Computed values

Q: What does r²SCAN give for PdHf5Ca in P21/m?
A: The volume is 22.9 Å³/atom.

Q: What does r²SCAN give for Co2UB in Cmcm?
A: The volume is 12.2 Å³/atom.

Task: estimate the r²SCAN+U result for MoMgO3 in Cc.
Answer: volume 10.9 Å³/atom

Task: estimate the r²SCAN result for Pt3Ti2 in Cmcm.
Answer: volume 15.6 Å³/atom

Q: What does r²SCAN+rVV10 give for Cu2O6Se in P-1?
A: The volume is 12.4 Å³/atom.

Task: estimate the r²SCAN result for Ca2La4Ni3N6 in I4/mmm.
Answer: volume 16.8 Å³/atom

Q: What does r²SCAN+U give for VNi3O5 in P21/m?
A: The volume is 9.9 Å³/atom.

Q: What does r²SCAN+U give for brownmillerite FeMnCa2O5?
A: The volume is 12.3 Å³/atom.